Computed values

PET-MAD, harmonic, on a structure that the potential relaxed and DFT didn't run on In2WN2 (space group P63/mmc) finished: lowest Γ-point optical phonon frequency from a machine-learned potential (negative if imaginary) = 21 cm^-1, highest Γ-point phonon frequency without LO-TO splitting (machine-learning potential) = 752 cm^-1, phonon ω_min over cell-doubling q (ML potential, < 0 if imaginary) = 14 cm^-1, MLIP minimum phonon frequency ω_min (negative if imaginary, otherwise 0) = 0 cm^-1, highest phonon frequency from a machine-learned interatomic potential = 752 cm^-1, average phonon frequency from a machine-learning interatomic potential = 294 cm^-1
PET-OMat, harmonic, on a structure that the potential relaxed and DFT didn't run on Pd3Nd2Sb4 (space group P4/nmm) finished: lowest Γ-point optical phonon frequency from a machine-learned potential (negative if imaginary) = 22 cm^-1, highest Γ-point phonon frequency without LO-TO splitting (machine-learning potential) = 204 cm^-1, phonon ω_min over cell-doubling q (ML potential, < 0 if imaginary) = 11 cm^-1, MLIP minimum phonon frequency ω_min (negative if imaginary, otherwise 0) = 0 cm^-1, highest phonon frequency from a machine-learned interatomic potential = 208 cm^-1, average phonon frequency from a machine-learning interatomic potential = 102 cm^-1
PET-MAD, harmonic, on a structure that the potential relaxed and DFT didn't run on Sr2Ge2Si (space group P42/mcm) finished: lowest Γ-point optical phonon frequency from a machine-learned potential (negative if imaginary) = 53 cm^-1, highest Γ-point phonon frequency without LO-TO splitting (machine-learning potential) = 405 cm^-1, phonon ω_min over cell-doubling q (ML potential, < 0 if imaginary) = 28 cm^-1, MLIP minimum phonon frequency ω_min (negative if imaginary, otherwise 0) = 0 cm^-1, highest phonon frequency from a machine-learned interatomic potential = 406 cm^-1, average phonon frequency from a machine-learning interatomic potential = 146 cm^-1
PET-MAD, harmonic, on a structure that the potential relaxed and DFT didn't run on SnSe2O6 (space group P-3) finished: lowest Γ-point optical phonon frequency from a machine-learned potential (negative if imaginary) = 96 cm^-1, highest Γ-point phonon frequency without LO-TO splitting (machine-learning potential) = 880 cm^-1, phonon ω_min over cell-doubling q (ML potential, < 0 if imaginary) = 31 cm^-1, highest phonon frequency from a machine-learned interatomic potential = 884 cm^-1
PET-MAD, harmonic, on a structure that the potential relaxed and DFT didn't run on WRuNbTe6 (space group Pmn21) finished: lowest Γ-point optical phonon frequency from a machine-learned potential (negative if imaginary) = 9 cm^-1, highest Γ-point phonon frequency without LO-TO splitting (machine-learning potential) = 245 cm^-1, phonon ω_min over cell-doubling q (ML potential, < 0 if imaginary) = -60 cm^-1, MLIP minimum phonon frequency ω_min (negative if imaginary, otherwise 0) = -60 cm^-1, highest phonon frequency from a machine-learned interatomic potential = 245 cm^-1
PET-OMat, harmonic, on a structure that the potential relaxed and DFT didn't run on NbSr (space group P-3m1) finished: lowest Γ-point optical phonon frequency from a machine-learned potential (negative if imaginary) = 2 cm^-1, highest Γ-point phonon frequency without LO-TO splitting (machine-learning potential) = 233 cm^-1, phonon ω_min over cell-doubling q (ML potential, < 0 if imaginary) = 1 cm^-1, MLIP minimum phonon frequency ω_min (negative if imaginary, otherwise 0) = 0 cm^-1, highest phonon frequency from a machine-learned interatomic potential = 233 cm^-1, average phonon frequency from a machine-learning interatomic potential = 106 cm^-1
PET-MAD, harmonic, on a structure that the potential relaxed and DFT didn't run on Mg3B2N4 (space group Ccce) finished: lowest Γ-point optical phonon frequency from a machine-learned potential (negative if imaginary) = 78 cm^-1, highest Γ-point phonon frequency without LO-TO splitting (machine-learning potential) = 1727 cm^-1, phonon ω_min over cell-doubling q (ML potential, < 0 if imaginary) = 38 cm^-1, MLIP minimum phonon frequency ω_min (negative if imaginary, otherwise 0) = 0 cm^-1, highest phonon frequency from a machine-learned interatomic potential = 1852 cm^-1, average phonon frequency from a machine-learning interatomic potential = 524 cm^-1
PET-OMat, harmonic, on a structure that the potential relaxed and DFT didn't run on FeK4Te3 (space group P213) finished: lowest Γ-point optical phonon frequency from a machine-learned potential (negative if imaginary) = 17 cm^-1, highest Γ-point phonon frequency without LO-TO splitting (machine-learning potential) = 229 cm^-1, phonon ω_min over cell-doubling q (ML potential, < 0 if imaginary) = -4 cm^-1, highest phonon frequency from a machine-learned interatomic potential = 233 cm^-1
PET-OMat, harmonic, on a structure that the potential relaxed and DFT didn't run on V5La2Sb3 (space group Amm2) finished: lowest Γ-point optical phonon frequency from a machine-learned potential (negative if imaginary) = 24 cm^-1, highest Γ-point phonon frequency without LO-TO splitting (machine-learning potential) = 304 cm^-1, phonon ω_min over cell-doubling q (ML potential, < 0 if imaginary) = 11 cm^-1, MLIP minimum phonon frequency ω_min (negative if imaginary, otherwise 0) = 0 cm^-1, highest phonon frequency from a machine-learned interatomic potential = 306 cm^-1, average phonon frequency from a machine-learning interatomic potential = 156 cm^-1
PET-MAD, harmonic, on a structure that the potential relaxed and DFT didn't run on MoSbO5 (space group Pc) finished: lowest Γ-point optical phonon frequency from a machine-learned potential (negative if imaginary) = 35 cm^-1, highest Γ-point phonon frequency without LO-TO splitting (machine-learning potential) = 979 cm^-1, phonon ω_min over cell-doubling q (ML potential, < 0 if imaginary) = 17 cm^-1, MLIP minimum phonon frequency ω_min (negative if imaginary, otherwise 0) = 0 cm^-1, highest phonon frequency from a machine-learned interatomic potential = 984 cm^-1, average phonon frequency from a machine-learning interatomic potential = 377 cm^-1
PET-MAD, harmonic, on a structure that the potential relaxed and DFT didn't run on Cu2AgAsO4 (space group P-421c) finished: lowest Γ-point optical phonon frequency from a machine-learned potential (negative if imaginary) = -30 cm^-1, highest Γ-point phonon frequency without LO-TO splitting (machine-learning potential) = 773 cm^-1, phonon ω_min over cell-doubling q (ML potential, < 0 if imaginary) = -24 cm^-1, MLIP minimum phonon frequency ω_min (negative if imaginary, otherwise 0) = -30 cm^-1, highest phonon frequency from a machine-learned interatomic potential = 778 cm^-1
PET-MAD, harmonic, on a structure that the potential relaxed and DFT didn't run on ZrOSe (space group R-3m) finished: lowest Γ-point optical phonon frequency from a machine-learned potential (negative if imaginary) = 87 cm^-1, highest Γ-point phonon frequency without LO-TO splitting (machine-learning potential) = 496 cm^-1, phonon ω_min over cell-doubling q (ML potential, < 0 if imaginary) = 14 cm^-1, MLIP minimum phonon frequency ω_min (negative if imaginary, otherwise 0) = 0 cm^-1, highest phonon frequency from a machine-learned interatomic potential = 541 cm^-1, average phonon frequency from a machine-learning interatomic potential = 250 cm^-1
PET-MAD, harmonic, on a structure that the potential relaxed and DFT didn't run on AlAg3P2 (space group Pm) finished: lowest Γ-point optical phonon frequency from a machine-learned potential (negative if imaginary) = -10 cm^-1, highest Γ-point phonon frequency without LO-TO splitting (machine-learning potential) = 474 cm^-1, phonon ω_min over cell-doubling q (ML potential, < 0 if imaginary) = -10 cm^-1, highest phonon frequency from a machine-learned interatomic potential = 474 cm^-1
PET-MAD, harmonic, on a structure that the potential relaxed and DFT didn't run on AlCoB (space group P-62m) finished: lowest Γ-point optical phonon frequency from a machine-learned potential (negative if imaginary) = 225 cm^-1, highest Γ-point phonon frequency without LO-TO splitting (machine-learning potential) = 592 cm^-1, phonon ω_min over cell-doubling q (ML potential, < 0 if imaginary) = 123 cm^-1, MLIP minimum phonon frequency ω_min (negative if imaginary, otherwise 0) = 0 cm^-1, highest phonon frequency from a machine-learned interatomic potential = 643 cm^-1, average phonon frequency from a machine-learning interatomic potential = 368 cm^-1
PET-OMat, harmonic, on a structure that the potential relaxed and DFT didn't run on MnBa2F7 (space group C2/c) finished: lowest Γ-point optical phonon frequency from a machine-learned potential (negative if imaginary) = 50 cm^-1, highest Γ-point phonon frequency without LO-TO splitting (machine-learning potential) = 601 cm^-1, phonon ω_min over cell-doubling q (ML potential, < 0 if imaginary) = 14 cm^-1, MLIP minimum phonon frequency ω_min (negative if imaginary, otherwise 0) = 0 cm^-1, highest phonon frequency from a machine-learned interatomic potential = 651 cm^-1, average phonon frequency from a machine-learning interatomic potential = 216 cm^-1
PET-OMat, harmonic, on a structure that the potential relaxed and DFT didn't run on CdHoLiP2 (space group P3m1) finished: lowest Γ-point optical phonon frequency from a machine-learned potential (negative if imaginary) = 79 cm^-1, highest Γ-point phonon frequency without LO-TO splitting (machine-learning potential) = 354 cm^-1, phonon ω_min over cell-doubling q (ML potential, < 0 if imaginary) = 48 cm^-1, MLIP minimum phonon frequency ω_min (negative if imaginary, otherwise 0) = 0 cm^-1, highest phonon frequency from a machine-learned interatomic potential = 369 cm^-1, average phonon frequency from a machine-learning interatomic potential = 199 cm^-1
PET-MAD, harmonic, on a structure that the potential relaxed and DFT didn't run on Hf3BN5 (space group Pbam) finished: lowest Γ-point optical phonon frequency from a machine-learned potential (negative if imaginary) = 49 cm^-1, highest Γ-point phonon frequency without LO-TO splitting (machine-learning potential) = 1101 cm^-1, phonon ω_min over cell-doubling q (ML potential, < 0 if imaginary) = 37 cm^-1, MLIP minimum phonon frequency ω_min (negative if imaginary, otherwise 0) = 0 cm^-1, highest phonon frequency from a machine-learned interatomic potential = 1113 cm^-1, average phonon frequency from a machine-learning interatomic potential = 438 cm^-1
PET-OMat, harmonic, on a structure that the potential relaxed and DFT didn't run on ScMnCdHoO6 (space group P21) finished: lowest Γ-point optical phonon frequency from a machine-learned potential (negative if imaginary) = 82 cm^-1, highest Γ-point phonon frequency without LO-TO splitting (machine-learning potential) = 656 cm^-1, phonon ω_min over cell-doubling q (ML potential, < 0 if imaginary) = 59 cm^-1, MLIP minimum phonon frequency ω_min (negative if imaginary, otherwise 0) = 0 cm^-1, highest phonon frequency from a machine-learned interatomic potential = 677 cm^-1, average phonon frequency from a machine-learning interatomic potential = 327 cm^-1
PET-MAD, harmonic, on a structure that the potential relaxed and DFT didn't run on TaHfPd2Se6 (space group C2/m) finished: lowest Γ-point optical phonon frequency from a machine-learned potential (negative if imaginary) = -4 cm^-1, highest Γ-point phonon frequency without LO-TO splitting (machine-learning potential) = 263 cm^-1, phonon ω_min over cell-doubling q (ML potential, < 0 if imaginary) = -3 cm^-1, highest phonon frequency from a machine-learned interatomic potential = 263 cm^-1
PET-OMat, harmonic, on a structure that the potential relaxed and DFT didn't run on CrPa2Si2 (space group Immm) finished: lowest Γ-point optical phonon frequency from a machine-learned potential (negative if imaginary) = 103 cm^-1, highest Γ-point phonon frequency without LO-TO splitting (machine-learning potential) = 418 cm^-1, phonon ω_min over cell-doubling q (ML potential, < 0 if imaginary) = 63 cm^-1, MLIP minimum phonon frequency ω_min (negative if imaginary, otherwise 0) = 0 cm^-1, highest phonon frequency from a machine-learned interatomic potential = 423 cm^-1, average phonon frequency from a machine-learning interatomic potential = 205 cm^-1
PET-MAD, harmonic, on a structure that the potential relaxed and DFT didn't run on YScZrO5 (space group P31m) finished: lowest Γ-point optical phonon frequency from a machine-learned potential (negative if imaginary) = 112 cm^-1, highest Γ-point phonon frequency without LO-TO splitting (machine-learning potential) = 710 cm^-1, phonon ω_min over cell-doubling q (ML potential, < 0 if imaginary) = 64 cm^-1, MLIP minimum phonon frequency ω_min (negative if imaginary, otherwise 0) = 0 cm^-1, highest phonon frequency from a machine-learned interatomic potential = 729 cm^-1, average phonon frequency from a machine-learning interatomic potential = 353 cm^-1
PET-OMat, harmonic, on a structure that the potential relaxed and DFT didn't run on VSnYS5 (space group P21/m) finished: lowest Γ-point optical phonon frequency from a machine-learned potential (negative if imaginary) = -52 cm^-1, highest Γ-point phonon frequency without LO-TO splitting (machine-learning potential) = 369 cm^-1, phonon ω_min over cell-doubling q (ML potential, < 0 if imaginary) = -54 cm^-1, MLIP minimum phonon frequency ω_min (negative if imaginary, otherwise 0) = -54 cm^-1, highest phonon frequency from a machine-learned interatomic potential = 369 cm^-1
PET-MAD, harmonic, on a structure that the potential relaxed and DFT didn't run on GaCdAsO (space group Pca21) finished: lowest Γ-point optical phonon frequency from a machine-learned potential (negative if imaginary) = 22 cm^-1, highest Γ-point phonon frequency without LO-TO splitting (machine-learning potential) = 626 cm^-1, phonon ω_min over cell-doubling q (ML potential, < 0 if imaginary) = -93 cm^-1, MLIP minimum phonon frequency ω_min (negative if imaginary, otherwise 0) = -93 cm^-1, highest phonon frequency from a machine-learned interatomic potential = 633 cm^-1
PET-MAD, harmonic, on a structure that the potential relaxed and DFT didn't run on CoGaSe3 (space group Cmc21) finished: lowest Γ-point optical phonon frequency from a machine-learned potential (negative if imaginary) = 45 cm^-1, highest Γ-point phonon frequency without LO-TO splitting (machine-learning potential) = 296 cm^-1, phonon ω_min over cell-doubling q (ML potential, < 0 if imaginary) = 3 cm^-1, MLIP minimum phonon frequency ω_min (negative if imaginary, otherwise 0) = 0 cm^-1, highest phonon frequency from a machine-learned interatomic potential = 296 cm^-1, average phonon frequency from a machine-learning interatomic potential = 179 cm^-1
PET-MAD, harmonic, on a structure that the potential relaxed and DFT didn't run on GaCuO (space group C2/m) finished: lowest Γ-point optical phonon frequency from a machine-learned potential (negative if imaginary) = 21 cm^-1, highest Γ-point phonon frequency without LO-TO splitting (machine-learning potential) = 784 cm^-1, phonon ω_min over cell-doubling q (ML potential, < 0 if imaginary) = -59 cm^-1, MLIP minimum phonon frequency ω_min (negative if imaginary, otherwise 0) = -59 cm^-1, highest phonon frequency from a machine-learned interatomic potential = 811 cm^-1
PET-MAD, harmonic, on a structure that the potential relaxed and DFT didn't run on NbGaO2 (space group P-6m2) finished: lowest Γ-point optical phonon frequency from a machine-learned potential (negative if imaginary) = 87 cm^-1, highest Γ-point phonon frequency without LO-TO splitting (machine-learning potential) = 611 cm^-1, phonon ω_min over cell-doubling q (ML potential, < 0 if imaginary) = 57 cm^-1, MLIP minimum phonon frequency ω_min (negative if imaginary, otherwise 0) = 0 cm^-1, highest phonon frequency from a machine-learned interatomic potential = 649 cm^-1, average phonon frequency from a machine-learning interatomic potential = 337 cm^-1
a learned potential, harmonic, on a structure that the potential relaxed and DFT didn't run on K4Ag4BrF15 (space group Cm) finished: lowest Γ-point optical phonon frequency from a machine-learned potential (negative if imaginary) = 29 cm^-1, highest Γ-point phonon frequency without LO-TO splitting (machine-learning potential) = 648 cm^-1, phonon ω_min over cell-doubling q (ML potential, < 0 if imaginary) = 19 cm^-1, MLIP minimum phonon frequency ω_min (negative if imaginary, otherwise 0) = 0 cm^-1, highest phonon frequency from a machine-learned interatomic potential = 660 cm^-1, average phonon frequency from a machine-learning interatomic potential = 240 cm^-1
PET-MAD, harmonic, on a structure that the potential relaxed and DFT didn't run on Ti2HfN4 (space group Cmcm) finished: lowest Γ-point optical phonon frequency from a machine-learned potential (negative if imaginary) = 65 cm^-1, highest Γ-point phonon frequency without LO-TO splitting (machine-learning potential) = 712 cm^-1, phonon ω_min over cell-doubling q (ML potential, < 0 if imaginary) = 59 cm^-1, MLIP minimum phonon frequency ω_min (negative if imaginary, otherwise 0) = 0 cm^-1, highest phonon frequency from a machine-learned interatomic potential = 735 cm^-1, average phonon frequency from a machine-learning interatomic potential = 394 cm^-1
PET-MAD, harmonic, on a structure that the potential relaxed and DFT didn't run on Hf2TeO6 (space group P21/c) finished: lowest Γ-point optical phonon frequency from a machine-learned potential (negative if imaginary) = -54 cm^-1, highest Γ-point phonon frequency without LO-TO splitting (machine-learning potential) = 781 cm^-1, phonon ω_min over cell-doubling q (ML potential, < 0 if imaginary) = -54 cm^-1, MLIP minimum phonon frequency ω_min (negative if imaginary, otherwise 0) = -54 cm^-1, highest phonon frequency from a machine-learned interatomic potential = 783 cm^-1
PET-OMat, harmonic, on a structure that the potential relaxed and DFT didn't run on MnRuO7S (space group P-1) finished: lowest Γ-point optical phonon frequency from a machine-learned potential (negative if imaginary) = 42 cm^-1, highest Γ-point phonon frequency without LO-TO splitting (machine-learning potential) = 1155 cm^-1, phonon ω_min over cell-doubling q (ML potential, < 0 if imaginary) = 21 cm^-1, MLIP minimum phonon frequency ω_min (negative if imaginary, otherwise 0) = 0 cm^-1, highest phonon frequency from a machine-learned interatomic potential = 1189 cm^-1, average phonon frequency from a machine-learning interatomic potential = 431 cm^-1
PET-OMat, harmonic, on a structure that the potential relaxed and DFT didn't run on BaRu2O5 (space group R3m) finished: lowest Γ-point optical phonon frequency from a machine-learned potential (negative if imaginary) = 57 cm^-1, highest Γ-point phonon frequency without LO-TO splitting (machine-learning potential) = 678 cm^-1, phonon ω_min over cell-doubling q (ML potential, < 0 if imaginary) = 26 cm^-1, MLIP minimum phonon frequency ω_min (negative if imaginary, otherwise 0) = 0 cm^-1, highest phonon frequency from a machine-learned interatomic potential = 678 cm^-1, average phonon frequency from a machine-learning interatomic potential = 316 cm^-1
PET-MAD, harmonic, on a structure that the potential relaxed and DFT didn't run on Zn5N3 (space group P-3m1) finished: lowest Γ-point optical phonon frequency from a machine-learned potential (negative if imaginary) = 15 cm^-1, highest Γ-point phonon frequency without LO-TO splitting (machine-learning potential) = 749 cm^-1, phonon ω_min over cell-doubling q (ML potential, < 0 if imaginary) = -7 cm^-1, highest phonon frequency from a machine-learned interatomic potential = 750 cm^-1